DFT results

With r²SCAN, we obtain for an H atom (neighbours In at 1.84 Å (which has 5 O), Zn at 2.12 Å (4 O), In at 2.30 Å (4 O); nearest O at 2.45 and 2.53 Å) at an O vacancy with one H 2.1 Å away (charge -1; as H on metal; the missing O was bonded to 3 In and 1 Zn; the metals nearest to the vacant site are Zn at 1.7 Å, In at 1.7 Å, In at 2.1 Å, In at 2.6 Å and Zn at 3.6 Å) in a-InGaZnO (In:Ga:Zn = 2:1:2) (remark: such values missed their lab check, which had only other elements; a learned potential made the glass; it may ionize in a larger cell; metals trap two of the electrons, and in HSE06 such forms are almost never as stable as charge +1) a C_Q(²H) of 0.039 MHz and an asymmetry parameter of the nuclear quadrupole interaction of 0.56.

Calculations on Al(C₂H₅)₃ on Al/Sc-terminated Al₃Sc(111) with 5.2 preadsorbed I atoms/nm² (supercell area of 1.16 nm²) with optB88-vdW//rev-vdW-DF2 (remark: the same calculation in rev-vdW-DF2 missed its lab check on clean surfaces; it binds differently on the clean surface) yield a weakening of adsorption relative to the clean surface (positive if weaker) of 0.56 eV.

Calculations on Fe migration by the vacancy mechanism in TaN [P-6m2] (on N's site, paired with a vacancy of N, rich limits set by the pure elements or spontaneous vacancies, ignoring other compounds) with optB86b-vdW on r²SCAN geometries (remark: the same calculation in r2SCAN missed its lab check; may not be converged with the cell's size; a lower path may be missing; diffusion in real samples may be far faster) yield a Q with thermal equilibrium vacancies (Ta-rich limit) of 3.86 eV and a Q with thermal equilibrium vacancies (N-rich limit) of 6.53 eV.

With r²SCAN+rVV10//rev-vdW-DF2, we obtain for the reaction SiBr* + H* → HBr* + Si* on Mo/Si-terminated tetragonal MoSi2(110) (remark: the same calculation in rev-vdW-DF2 missed its lab check; the path's real top is probably higher; only an estimate, as no saddle converged) an activation energy relative to the separately adsorbed reactants of 1.26 eV.

Calculations on the reaction Si-Si + H2S → Si-SH + H-Si of one molecule with one Si-Si bond in a-Si:H with C_H = 10 at.% (simulation cell: H₁₂Si₁₀₈) (at one 2.29 Å bond picked as typical, with the attacked Si bonded to 1 H and 3 Si, and the leaving Si to 4 Si at angles of 103°, 113° and 123° to the bond, in the product) with r²SCAN+rVV10 (remark: a learned potential made the glass; other bonds change too; the attacked bond doesn't fully break) yield a Bader effective charge of the Si being attacked of 0.72 e, a partial charge (Bader) on the leaving Si of -0.10 e, a partial charge (Bader) on the molecule's S of -0.57 e and a net atomic charge of the transferred H from Bader analysis of -0.74 e.

With r²SCAN+rVV10, we obtain for one Ar atom in Na₂Si₂O₅ (amorphous) (at one cell's bottleneck, in a ring of 4 Na, 3 Si and 7 O atoms, centred 0.98 Å from the nearest atom of the undisturbed glass, closest contact Ar to O 2.71 Å) (remark: a learned potential made the glass; bonds of the glass change) a hop length d over the migration barrier of 3.4 Å, a maximum net displacement of a glass atom in the jump over the barrier of 1.8 Å, a diffusion barrier of that individual hop from its less stable site, with coarser settings of 0.24 eV and a saddle-point energy of that single hop relative to its lower-energy endpoint (lower-precision settings) of 0.46 eV.

With r²SCAN, we obtain for Mg on Ga's site at the threading edge (a-type) dislocation in GaN [P63mc] (Burgers vector 1/3⟨11-20⟩, line along [0001], glide plane (1-100), core structure: 8 ring, one defect per 10.4 Å of line) (remark: not checked against measurements) a 0/-1 charge-state transition energy at the dislocation core, referenced to the bulk valence band edge of 0.59 eV and a charge transition level ε(0/-1) in the bulk, relative to the VBM of 0.07 eV.

Calculations on a defect pair of antimony on a lattice site and selenium on a lattice site (SbSi–SeSi) in diamond cubic elemental silicon (charge 0, spin 1/2, about C3v symmetry, nucleus: Si with 3 Si at 2.33 to 2.34 Å and 1 Se at 2.42 Å, with the most spin, mean of 3 alike) with HSE (remark: probably depends on the cell's size; the isotropic part lacks core polarization) yield an isotropic part of the ²⁹Si hyperfine tensor of -22.2 MHz and an anisotropic ²⁹Si hyperfine constant b (A∥ = a + 2b) of -11.0 MHz.

Calculations on the band of the Ga-O stretch of OH bonded to Ga (one mode per cell) at the reacting site before the step O-SnMe3* + H2O → O-SnMe2(OH)* + CH4 (earlier: SnMe4 binds at O-H and loses Me as CH4) on a-InGaZnO₄ surface at a coverage of 6.9 OH/nm² (1.2 nm² surface cell) with GGA-PBEsol (remark: not checked against measurements; one small patch, and a learned potential made the glass) yield an IR band intensity per simulation cell (electric field along the surface normal) of 11 km/mol.

Calculations on a defect pair of silicon-site phosphorus and hafnium-site yttrium (PSi–YHf) in hafnon (hafnium orthosilicate) (charge -2, atom: Y with 8 O at 2.22 to 2.39 Å, part of the defect) with r²SCAN ΔSCF (remark: such values missed their lab check, which had only other elements) yield an Y 3d core-level binding energy shift relative to substitutional Y on the Hf site in charge state -1 of -0.04 eV, an initial-state contribution to the Y 3d core-level shift relative to substitutional Y on the Hf site in charge state -1 of 0.00 eV and a final-state contribution to the Y 3d core-level shift relative to Y on the Hf site in charge state -1 of -0.04 eV.

With r²SCAN, we obtain for a Zn atom (neighbours O at 1.93, 1.98, 2.00 and 2.40 Å; H at 1.69 Å; nearest metal Ga at 2.92 Å; 1.69 Å from the defect) at interstitial H (charge -1; as H on metal; nearest metals Zn at 1.7 Å, In at 1.8 Å, Ga at 2.8 Å, In at 3.3 Å and In at 3.4 Å) in a-InGaZnO (In:Ga:Zn = 4:1:1) (remark: not checked against measurements; a learned potential made the glass; usually not the lowest form at this charge; without the cell's charged background, about 0.2 eV higher per unit of positive charge; with the core hole its sign may differ) a Zn 1s BE shift (initial state only) vs. mean Zn BE of the defect-free film of 0.69 eV and an initial-state contribution to the Zn 1s binding energy shift, referenced to the same atom with no defect present of 0.49 eV.

With rev-vdW-DF2, we obtain for CH₃ on Si-terminated NiSi₂(111) with 15.6 Ni atoms per nm² preadsorbed (supercell area of 1.15 nm²) a sum of net atomic Bader charges over the adsorbate of -0.18 e, an adsorption-induced work function shift Δφ of -0.04 eV and an upper end of the adsorbate's harmonic vibrational spectrum of 3049 cm-1.